First-principles data

Calculations on Sr6Cd2O in P21/c with r²SCAN+rVV10 yield an elongation of the equilibrium crystal shape of 1.11, a flatness of the equilibrium crystal habit of 1.07, a fraction of the Wulff shape covered by the predominant {hkl} family of 16 %, a weighted surface energy γ̄ (Wulff shape) of 0.539 J/m^2, a formation energy at a particle size of 5 nm of -0.626 eV atom⁻¹ and a sphericity (Wulff construction) of 0.95.
With r²SCAN, we obtain for GaSb an elongation of the equilibrium crystal shape of 1, a flatness of the equilibrium crystal habit of 1, a weighted surface energy γ̄ (Wulff shape) of 0.582 J/m^2, a formation energy at a particle size of 5 nm of -0.102 eV atom⁻¹ and a sphericity (Wulff construction) of 0.94.
With r²SCAN, we obtain for TiP-type ZrAs an elongation of the equilibrium crystal shape of 1.22, a flatness of the equilibrium crystal habit of 1, a fraction of the Wulff shape covered by the predominant {hkl} family of 50 %, a weighted surface energy γ̄ (Wulff shape) of 1.28 J/m^2, a formation energy at a particle size of 5 nm of -1.121 eV atom⁻¹ and a sphericity (Wulff construction) of 0.93.
With r²SCAN+rVV10, we obtain for Cu2HgSnTe3S in Cm an elongation of the equilibrium crystal shape of 1.02, a flatness of the equilibrium crystal habit of 1.07, a fraction of the Wulff shape covered by the predominant {hkl} family of 15 %, a weighted surface energy γ̄ (Wulff shape) of 0.461 J/m^2, a formation energy at a particle size of 5 nm of -0.104 eV atom⁻¹ and a sphericity (Wulff construction) of 0.96.
With r²SCAN+rVV10, we obtain for monoclinic Tl2MgF8 in C2/m an elongation of the equilibrium crystal shape of 1.209, a flatness of the equilibrium crystal habit of 1.32, a fraction of the Wulff shape covered by the predominant {hkl} family of 57 %, a weighted surface energy γ̄ (Wulff shape) of 0.56 J/m^2 and a formation energy at a particle size of 5 nm of -2.467 eV atom⁻¹.
With r²SCAN+rVV10, we obtain for InTa2Se4 in Imm2 an elongation of the equilibrium crystal shape of 1.08, a flatness of the equilibrium crystal habit of 3.68, a fraction of the Wulff shape covered by the predominant {hkl} family of 64 %, a weighted surface energy γ̄ (Wulff shape) of 0.40 J/m^2, a formation energy at a particle size of 5 nm of -0.722 eV atom⁻¹ and a sphericity (Wulff construction) of 0.69.
With r²SCAN+D4, we obtain for orthorhombic BiSbSe3 in Pnma an elongation of the equilibrium crystal shape of 1.13, a flatness of the equilibrium crystal habit of 1.72, a fraction of the Wulff shape covered by the predominant {hkl} family of 33 %, a weighted surface energy γ̄ (Wulff shape) of 0.29 J/m^2, a formation energy at a particle size of 5 nm of -0.284 eV atom⁻¹ and a sphericity (Wulff construction) of 0.85.
With r²SCAN+rVV10, we obtain for tetragonal HgZn4TeSe4 in I-4m2 an elongation of the equilibrium crystal shape of 1, a flatness of the equilibrium crystal habit of 1.33, a fraction of the Wulff shape covered by the predominant {hkl} family of 45 %, a weighted surface energy γ̄ (Wulff shape) of 0.43 J/m^2, a formation energy at a particle size of 5 nm of -0.542 eV atom⁻¹ and a sphericity (Wulff construction) of 0.90.
Calculations on orthorhombic MnSb2S4 with r²SCAN+rVV10 yield an elongation of the equilibrium crystal shape of 1.15, a flatness of the equilibrium crystal habit of 1.196, a fraction of the Wulff shape covered by the predominant {hkl} family of 21 %, a weighted surface energy γ̄ (Wulff shape) of 0.47 J/m^2, a formation energy at a particle size of 5 nm of -0.459 eV atom⁻¹ and a sphericity (Wulff construction) of 0.93.
Calculations on Hg4ZnTeS4 in I-4m2 with r²SCAN+rVV10 yield an elongation of the equilibrium crystal shape of 1, a flatness of the equilibrium crystal habit of 1.35, a fraction of the Wulff shape covered by the predominant {hkl} family of 36 %, a weighted surface energy γ̄ (Wulff shape) of 0.33 J/m^2, a formation energy at a particle size of 5 nm of -0.235 eV atom⁻¹ and a sphericity (Wulff construction) of 0.89.
With r²SCAN, we obtain for AgNpO4 in P21/c an elongation of the equilibrium crystal shape of 1.03, a flatness of the equilibrium crystal habit of 1.29, a fraction of the Wulff shape covered by the predominant {hkl} family of 40 %, a weighted surface energy γ̄ (Wulff shape) of 0.486 J/m^2, a formation energy at a particle size of 5 nm of -1.952 eV atom⁻¹ and a sphericity (Wulff construction) of 0.90.
With r²SCAN, we obtain for α2-Ti3Al an elongation of the equilibrium crystal shape of 1.04, a flatness of the equilibrium crystal habit of 1, a fraction of the Wulff shape covered by the predominant {hkl} family of 48.5 %, a weighted surface energy γ̄ (Wulff shape) of 2.18 J/m^2, a formation energy at a particle size of 5 nm of -0.016 eV atom⁻¹ and a sphericity (Wulff construction) of 0.96.
Calculations on BaZrN2 in P4/nmm with r²SCAN yield an elongation of the equilibrium crystal shape of 1, a flatness of the equilibrium crystal habit of 1.71, a fraction of the Wulff shape covered by the predominant {hkl} family of 43 %, a weighted surface energy γ̄ (Wulff shape) of 0.90 J/m^2, a formation energy at a particle size of 5 nm of -1.390 eV atom⁻¹ and a sphericity (Wulff construction) of 0.857.
Calculations on tetragonal Ti6Ga2C in P4/mmm with r²SCAN yield an elongation of the equilibrium crystal shape of 1, a flatness of the equilibrium crystal habit of 1, a fraction of the Wulff shape covered by the predominant {hkl} family of 29 %, a weighted surface energy γ̄ (Wulff shape) of 2.04 J/m^2, a formation energy at a particle size of 5 nm of -0.293 eV atom⁻¹ and a sphericity (Wulff construction) of 0.95.
Calculations on orthorhombic Sc2CuGa3 in Pmm2 with r²SCAN yield an elongation of the equilibrium crystal shape of 1.02, a flatness of the equilibrium crystal habit of 1.25, a weighted surface energy γ̄ (Wulff shape) of 1.307 J/m^2, a formation energy at a particle size of 5 nm of -0.419 eV atom⁻¹ and a sphericity (Wulff construction) of 0.93.
Calculations on LiBaGe2 in Pnma with r²SCAN+rVV10 yield an elongation of the equilibrium crystal shape of 1.14, a flatness of the equilibrium crystal habit of 1.432, a fraction of the Wulff shape covered by the predominant {hkl} family of 34 %, a weighted surface energy γ̄ (Wulff shape) of 0.70 J/m^2, a formation energy at a particle size of 5 nm of -0.485 eV atom⁻¹ and a sphericity (Wulff construction) of 0.91.
With r²SCAN+rVV10, we obtain for monoclinic Hg2Mo2TeO9 in P2_1/c (remark: with most of the surface rearranged) an elongation of the equilibrium crystal shape of 1.01, a flatness of the equilibrium crystal habit of 1.31, a fraction of the Wulff shape covered by the predominant {hkl} family of 40 %, a weighted surface energy γ̄ (Wulff shape) of 0.56 J/m^2, a formation energy at a particle size of 5 nm of -1.475 eV atom⁻¹ and a sphericity (Wulff construction) of 0.91.
With r²SCAN, we obtain for Sc10As3Se3 in P-62m an elongation of the equilibrium crystal shape of 1, a flatness of the equilibrium crystal habit of 1.01, a fraction of the Wulff shape covered by the predominant {hkl} family of 48 %, a weighted surface energy γ̄ (Wulff shape) of 0.97 J/m^2, a formation energy at a particle size of 5 nm of -1.072 eV atom⁻¹ and a sphericity (Wulff construction) of 0.94.
Calculations on tetragonal TiBi4 in P4/mcc with r²SCAN+rVV10 yield an elongation of the equilibrium crystal shape of 1.91, a flatness of the equilibrium crystal habit of 1, a fraction of the Wulff shape covered by the predominant {hkl} family of 29 %, a weighted surface energy γ̄ (Wulff shape) of 0.49 J/m^2, a formation energy at a particle size of 5 nm of 0.064 eV atom⁻¹ and a sphericity (Wulff construction) of 0.91.
With r²SCAN, we obtain for hexagonal Mn6Si2B in P-62m an elongation of the equilibrium crystal shape of 1, a flatness of the equilibrium crystal habit of 1.024, a fraction of the Wulff shape covered by the predominant {hkl} family of 39 %, a weighted surface energy γ̄ (Wulff shape) of 1.95 J/m^2, a formation energy at a particle size of 5 nm of -0.122 eV atom⁻¹ and a sphericity (Wulff construction) of 0.96.
With r²SCAN, we obtain for orthorhombic Ti2Ir3Si4 in Cmce an elongation of the equilibrium crystal shape of 1.01, a flatness of the equilibrium crystal habit of 1.08, a fraction of the Wulff shape covered by the predominant {hkl} family of 29 %, a weighted surface energy γ̄ (Wulff shape) of 1.822 J/m^2, a formation energy at a particle size of 5 nm of -0.613 eV atom⁻¹ and a sphericity (Wulff construction) of 0.95.
Calculations on monoclinic Ba2VO4 in P2_1/c with r²SCAN yield an elongation of the equilibrium crystal shape of 1.14, a flatness of the equilibrium crystal habit of 1.06, a fraction of the Wulff shape covered by the predominant {hkl} family of 28 %, a weighted surface energy γ̄ (Wulff shape) of 0.65 J/m^2, a formation energy at a particle size of 5 nm of -2.901 eV atom⁻¹ and a sphericity (Wulff construction) of 0.937.
With r²SCAN+rVV10, we obtain for cubic SnGe7 in P-43m an elongation of the equilibrium crystal shape of 1, a flatness of the equilibrium crystal habit of 1, a weighted surface energy γ̄ (Wulff shape) of 1.12 J/m^2, a formation energy at a particle size of 5 nm of 0.241 eV atom⁻¹, a sphericity (Wulff construction) of 0.98 and a contribution of {100} to the surface area of the equilibrium crystal shape (ECS) of 5 %.
With r²SCAN, we obtain for orthorhombic Ti4GaC2 in Cmcm an elongation of the equilibrium crystal shape of 1.02, a flatness of the equilibrium crystal habit of 1.052, a fraction of the Wulff shape covered by the predominant {hkl} family of 50 %, a weighted surface energy γ̄ (Wulff shape) of 2.15 J/m^2, a formation energy at a particle size of 5 nm of -0.571 eV atom⁻¹ and a sphericity (Wulff construction) of 0.89.
With r²SCAN+rVV10, we obtain for orthorhombic Sr3Bi2O in Cmcm an elongation of the equilibrium crystal shape of 1.02, a flatness of the equilibrium crystal habit of 1.19, a fraction of the Wulff shape covered by the predominant {hkl} family of 21 %, a weighted surface energy γ̄ (Wulff shape) of 0.669 J/m^2, a formation energy at a particle size of 5 nm of -1.502 eV atom⁻¹ and a sphericity (Wulff construction) of 0.95.
With r²SCAN, we obtain for LiCaNi2As2 in P-3m1 an elongation of the equilibrium crystal shape of 1, a flatness of the equilibrium crystal habit of 1.14, a fraction of the Wulff shape covered by the predominant {hkl} family of 50 %, a weighted surface energy γ̄ (Wulff shape) of 0.882 J/m^2, a formation energy at a particle size of 5 nm of -0.644 eV atom⁻¹ and a sphericity (Wulff construction) of 0.91.
With r²SCAN, we obtain for hexagonal ScCrC2 in P6_3/mmc an elongation of the equilibrium crystal shape of 1.19, a flatness of the equilibrium crystal habit of 1, a fraction of the Wulff shape covered by the predominant {hkl} family of 40 %, a weighted surface energy γ̄ (Wulff shape) of 2.073 J/m^2, a formation energy at a particle size of 5 nm of -0.216 eV atom⁻¹ and a sphericity (Wulff construction) of 0.95.
With r²SCAN, we obtain for SrLaCuS3 in Pnma an elongation of the equilibrium crystal shape of 1.04, a flatness of the equilibrium crystal habit of 1.24, a fraction of the Wulff shape covered by the predominant {hkl} family of 51 %, a weighted surface energy γ̄ (Wulff shape) of 0.595 J/m^2, a formation energy at a particle size of 5 nm of -1.868 eV atom⁻¹ and a sphericity (Wulff construction) of 0.89.
Calculations on eta-Hf3N2 in R-3m with r²SCAN+rVV10 yield an elongation of the equilibrium crystal shape of 1.08, a flatness of the equilibrium crystal habit of 1, a fraction of the Wulff shape covered by the predominant {hkl} family of 85.1 %, a weighted surface energy γ̄ (Wulff shape) of 2.19 J/m^2, a formation energy at a particle size of 5 nm of -1.414 eV atom⁻¹ and a sphericity (Wulff construction) of 0.85.
Calculations on orthorhombic La2ZrO5 in Pnma with r²SCAN yield an elongation of the equilibrium crystal shape of 1.04, a flatness of the equilibrium crystal habit of 1.11, a fraction of the Wulff shape covered by the predominant {hkl} family of 46 %, a weighted surface energy γ̄ (Wulff shape) of 0.954 J/m^2, a formation energy at a particle size of 5 nm of -3.618 eV atom⁻¹ and a sphericity (Wulff construction) of 0.89.
With r²SCAN, we obtain for hexagonal CaIr6Si4 in P-6m2 an elongation of the equilibrium crystal shape of 1, a flatness of the equilibrium crystal habit of 1.129, a weighted surface energy γ̄ (Wulff shape) of 2.09 J/m^2, a formation energy at a particle size of 5 nm of -0.575 eV atom⁻¹ and a sphericity (Wulff construction) of 0.95.
With r²SCAN+rVV10, we obtain for tetragonal Y5Al2Sn in I4/mcm an elongation of the equilibrium crystal shape of 1, a flatness of the equilibrium crystal habit of 1.122, a fraction of the Wulff shape covered by the predominant {hkl} family of 20 %, a weighted surface energy γ̄ (Wulff shape) of 1.26 J/m^2, a formation energy at a particle size of 5 nm of -0.286 eV atom⁻¹ and a sphericity (Wulff construction) of 0.98.